With r²SCAN+U, we obtain for a statistically disordered mixed crystal of LaV0.25Y0.75O3 (P2_1/c, No. 14) a mean absolute spin magnetic moment within V atomic spheres of 1.54 μ_B.
Calculations on a statistically disordered mixed crystal of SrHf0.25Ru0.75O3 (I4/mcm, No. 140) with DFT-r2SCAN (remark: The cell didn't keep the structure that is given, since the atoms of one kind of site moved 0.23 Å together, so its values are those of a distorted form) yield a mean absolute spin magnetic moment within Ru atomic spheres of 1.12 μ_B and a mean absolute spin magnetic moment within O atomic spheres of 0.12 μ_B.
With r²SCAN+U, we obtain for a statistically disordered mixed crystal of NiTi0.25Mn0.75O3 (R-3, No. 148) a mean absolute spin magnetic moment within Ni atomic spheres of 1.66 μ_B, a mean absolute spin magnetic moment within Mn atomic spheres of 2.56 μ_B and a mean absolute spin magnetic moment within O atomic spheres of 0.07 μ_B.
With r²SCAN+U, we obtain for a statistically disordered mixed crystal of Ca0.5Sr0.5Ni4O8 (R-3m, No. 166) a mean absolute spin magnetic moment within Ni atomic spheres of 0.43 μ_B.
With r²SCAN+U, we obtain for a random alloy of Ni0.917Mg0.083Ta2O6 (P42/mnm) a mean absolute spin magnetic moment within Ni atomic spheres of 1.71 μ_B.
Calculations on a statistically disordered mixed crystal of Ba3Mn0.5V1.5O8 (R-3m, No. 166) with r²SCAN+U yield a mean absolute spin magnetic moment within Mn atomic spheres of 1.53 μ_B.
With DFT-r2SCAN, we obtain for a statistically disordered mixed crystal of Cr0.5Mo0.5 (Im-3m, No. 229) a mean absolute spin magnetic moment within Cr atomic spheres of 2.21 μ_B and a mean absolute spin magnetic moment within Mo atomic spheres of 0.69 μ_B.
With DFT-r2SCAN, we obtain for a statistically disordered mixed crystal of Cu3Sb0.75Fe0.25S4 (I-42m, No. 121) a mean absolute spin magnetic moment within Fe atomic spheres of 3.34 μ_B.
Calculations on a statistically disordered mixed crystal of LaTi0.5Co0.5O3 (Pnma, No. 62) with r²SCAN+U yield a mean absolute spin magnetic moment within Co atomic spheres of 2.55 μ_B.
With r²SCAN+U, we obtain for a statistically disordered mixed crystal of Ni0.333Cu0.667Nb2O6 (Pbcn, No. 60) a mean absolute spin magnetic moment within Cu atomic spheres of 0.70 μ_B and a mean absolute spin magnetic moment within Ni atomic spheres of 1.70 μ_B.
With DFT-r2SCAN, we obtain for a statistically disordered mixed crystal of (Sr0.25Ca0.75)2CuO3 (Immm, No. 71) a mean absolute spin magnetic moment within Cu atomic spheres of 0.47 μ_B.
With r²SCAN+U, we obtain for a statistically disordered mixed crystal of In2V0.375Ti0.625O5 (Pna2_1, No. 33) a mean absolute spin magnetic moment within V atomic spheres of 0.74 μ_B.
With DFT-r2SCAN, we obtain for a statistically disordered mixed crystal of V0.75Mn0.25B2 (P6/mmm, No. 191) a mean absolute spin magnetic moment within Mn atomic spheres of 2.85 μ_B and a mean absolute spin magnetic moment within V atomic spheres of 0.15 μ_B.
With DFT-r2SCAN, we obtain for a random alloy of Cr2Ga0.5Ge0.5C (P63/mmc) a mean absolute spin magnetic moment within Cr atomic spheres of 1.84 μ_B, a mean absolute spin magnetic moment within Ga atomic spheres of 0.08 μ_B and a mean absolute spin magnetic moment within Ge atomic spheres of 0.11 μ_B.
With DFT-r2SCAN, we obtain for a statistically disordered mixed crystal of FePt0.25Pd0.75 (P4/mmm, No. 123) a mean absolute spin magnetic moment within Fe atomic spheres of 3.28 μ_B, a mean absolute spin magnetic moment within Pd atomic spheres of 0.38 μ_B and a mean absolute spin magnetic moment within Pt atomic spheres of 0.44 μ_B.
With DFT-r2SCAN, we obtain for a statistically disordered mixed crystal of Nb0.75Mn0.25Rh (P4/mmm, No. 123) a mean absolute spin magnetic moment within Nb atomic spheres of 0.08 μ_B, a mean absolute spin magnetic moment within Mn atomic spheres of 3.87 μ_B and a mean absolute spin magnetic moment within Rh atomic spheres of 0.06 μ_B.
With r²SCAN+U, we obtain for a statistically disordered mixed crystal of Sr2V0.267Fe0.733O4 (I4/mmm, No. 139) a mean absolute spin magnetic moment within Fe atomic spheres of 3.61 μ_B, a mean absolute spin magnetic moment within V atomic spheres of 0.05 μ_B and a mean absolute spin magnetic moment within O atomic spheres of 0.06 μ_B.
With DFT-r2SCAN, we obtain for a statistically disordered mixed crystal of W0.25Cr0.75B (I4_1/amd, No. 141) a mean absolute spin magnetic moment within Cr atomic spheres of 0.73 μ_B.
With r²SCAN+U, we obtain for a random alloy of Sr2V0.5Fe0.5O4 (I4/mmm) a mean absolute spin magnetic moment within Fe atomic spheres of 3.85 μ_B.
Calculations on a statistically disordered mixed crystal of Fe0.25Co0.75Sn2 (I4/mcm, No. 140) with DFT-r2SCAN yield a mean absolute spin magnetic moment within Co atomic spheres of 0.66 μ_B and a mean absolute spin magnetic moment within Fe atomic spheres of 2.52 μ_B.
Calculations on a statistically disordered mixed crystal of CoPt0.25Sn0.75F6 (R-3, No. 148) with r²SCAN+U yield a mean absolute spin magnetic moment within Co atomic spheres of 2.65 μ_B.
Calculations on a random alloy of Cu2Cd0.25Co0.75SnS4 (I-42m) with DFT-r2SCAN yield a mean absolute spin magnetic moment within Co atomic spheres of 2.25 μ_B.
With r²SCAN+U, we obtain for a random alloy of GdTi0.75Fe0.25O3 (Pnma) a mean absolute spin magnetic moment within Gd atomic spheres of 6.84 μ_B, a mean absolute spin magnetic moment within Ti atomic spheres of 0.45 μ_B and a mean absolute spin magnetic moment within Fe atomic spheres of 3.41 μ_B.
Calculations on a random alloy of CaV0.625Zr0.375O3 (Pnma) with r²SCAN+U yield a mean absolute spin magnetic moment within V atomic spheres of 0.77 μ_B.
With DFT-r2SCAN, we obtain for a random alloy of Ba1.8Ca0.2CuO3 (Immm) a mean absolute spin magnetic moment within Cu atomic spheres of 0.42 μ_B.
With DFT-r2SCAN, we obtain for a statistically disordered mixed crystal of Ni0.75Fe2.25P (I-4, No. 82) a mean absolute spin magnetic moment within Fe atomic spheres of 2.45 μ_B, a mean absolute spin magnetic moment within Ni atomic spheres of 0.25 μ_B and a mean absolute spin magnetic moment within P atomic spheres of 0.06 μ_B.
Calculations on a random alloy of Co21GaHfB6 (Fm-3m) with DFT-r2SCAN yield a mean absolute spin magnetic moment within Co atomic spheres of 1.41 μ_B, a mean absolute spin magnetic moment within Hf atomic spheres of 0.17 μ_B and a mean absolute spin magnetic moment within B atomic spheres of 0.09 μ_B.
Calculations on a statistically disordered mixed crystal of Co2Mn0.25Zr0.75Sn (Fm-3m, No. 225) with DFT-r2SCAN yield a mean absolute spin magnetic moment within Co atomic spheres of 1.16 μ_B, a mean absolute spin magnetic moment within Zr atomic spheres of 0.18 μ_B and a mean absolute spin magnetic moment within Mn atomic spheres of 3.60 μ_B.
Calculations on a statistically disordered mixed crystal of Mg0.5Cu0.5WO4 (P2/c, No. 13) with DFT-r2SCAN yield a mean absolute spin magnetic moment within Cu atomic spheres of 0.70 μ_B.
Calculations on a random alloy of V0.233Mn0.767B (Cmcm) with DFT-r2SCAN yield a mean absolute spin magnetic moment within Mn atomic spheres of 2.22 μ_B, a mean absolute spin magnetic moment within V atomic spheres of 0.22 μ_B and a mean absolute spin magnetic moment within B atomic spheres of 0.07 μ_B.
With DFT-r2SCAN, we obtain for a statistically disordered mixed crystal of GdGa0.5Sc0.5O3 (Pnma, No. 62) a mean absolute spin magnetic moment within Gd atomic spheres of 6.85 μ_B.
With DFT-r2SCAN, we obtain for a statistically disordered mixed crystal of Cu2Zn0.5Mn0.5SiSe4 (Pmn2_1, No. 31) a mean absolute spin magnetic moment within Mn atomic spheres of 4.26 μ_B.